{"formula": "ordered Hg₀.₆Zn₀.₄Se", "sg": "Cm", "case": "ε_[100] = +2%, uniaxial", "xc": "vdW-DF2", "calculated band-gap energy [eV]": 0.00}
{"formula": "C₁₈H₁₀Te₂", "sg": "P2₁/c", "xc": "GW (G0W0@r²SCAN)", "calculated band-gap energy [eV]": 3.58}
{"formula": "Mg₃Hg₃Se₄Te₂", "sg": "P3m1", "case": "at p = 2 GPa", "xc": "HSE06 hybrid DFT", "calculated band-gap energy [eV]": 0.43}
{"formula": "CS₂", "sg": "Cmce", "xc": "HSE06 hybrid DFT", "calculated band-gap energy [eV]": 3.84}
{"formula": "ordered Hf₀.₇₅Ti₀.₂₅S₂", "case": "freestanding sheet", "xc": "GW (G0W0@r²SCAN)", "calculated band-gap energy [eV]": 2.42}
{"formula": "Ag₂CuNTe₄", "sg": "P-42c", "xc": "r2SCAN meta-GGA", "calculated band-gap energy [eV]": 0.00}
{"formula": "CB₄Cl₆O", "sg": "R3m", "case": "sheared by +4.5% between the [0001] and [11-20] axes", "xc": "HSE06+D3", "calculated band-gap energy [eV]": 5.38}
{"formula": "platinum nickel silicide PtNi₂Si", "sg": "I-4m2", "case": "same cell size and shape as PtNi₂Ga", "xc": "MS-PBEl", "calculated band-gap energy [eV]": 0.00}
{"formula": "Mg₂SnS₂Te", "sg": "P3m1", "xc": "DFT-LDA", "calculated band-gap energy [eV]": 0.49}
{"formula": "TiSi₃VC₅", "sg": "P3m1", "xc": "PBEsol+SOC", "calculated band-gap energy [eV]": 0.00}
{"formula": "In3IrO6", "sg": "R-3", "xc": "B3PW91", "calculated band-gap energy [eV]": 1.51}
{"formula": "LaMn₂GeSi", "sg": "I4mm", "case": "biaxial ε_∥ = +1%, (001) plane", "xc": "WC", "calculated band-gap energy [eV]": 0.00}
{"formula": "GaAl₄N₂P₃", "sg": "R3m", "case": "biaxial ε_∥ = +0.8%, (10-10) plane", "xc": "HSE06 hybrid DFT", "calculated band-gap energy [eV]": 0.30}
{"formula": "tantalum cobalt aluminum arsenide Ta₂Co₂AlAs", "sg": "Fdd2", "xc": "HSE06 hybrid DFT", "calculated band-gap energy [eV]": 1.31}
{"formula": "Cd2Si2PAs3", "sg": "P1", "case": "P1 order with 58% unlike pairs", "xc": "HSE06 hybrid DFT", "calculated band-gap energy [eV]": 0.19}
{"formula": "Ga₄B₂P₅Sb", "sg": "P3m1", "xc": "HSE06 hybrid DFT", "calculated band-gap energy [eV]": 0.00}
{"formula": "MoCo4Al5", "sg": "P4/mmm", "case": "-2% biaxial strain in the (100) plane", "xc": "GGA-PBEsol", "calculated band-gap energy [eV]": 0.00}
{"formula": "TaSn₃S₂Se₆", "sg": "P3m1", "xc": "r2SCAN meta-GGA", "calculated band-gap energy [eV]": 0.00}
{"formula": "MgCo₂AsP", "sg": "Cm", "xc": "HISS", "calculated band-gap energy [eV]": 0.00}
{"formula": "yttrium ruthenium phosphide YRu₂P₂", "sg": "P4/nmm", "xc": "OFR2", "calculated band-gap energy [eV]": 0.00}
{"formula": "C₁₀H₂F₄O₂S", "sg": "P-1", "case": "at p = 1 GPa", "xc": "DD-RSH-CAM", "calculated band-gap energy [eV]": 5.98}
{"formula": "ordered Tl₂Se₂.₅Te₀.₅", "sg": "I4/m", "case": "at p = 0.5 GPa", "xc": "HSE06 hybrid DFT", "calculated band-gap energy [eV]": 0.00}
{"formula": "NaCdI3", "sg": "R-3", "case": "-1% biaxial strain in the (0001) plane", "xc": "HSE06 hybrid DFT", "calculated band-gap energy [eV]": 3.31}
{"formula": "FeCo6Ga3", "sg": "P21/m", "case": "+3% uniaxial strain along [100], other dimensions held", "xc": "HSE06 hybrid DFT", "calculated band-gap energy [eV]": 0.00}